Computed values

[DFT-r2SCAN] La4Pt2Au in I-42d: Fermi velocity = 1.56 10⁵ m/s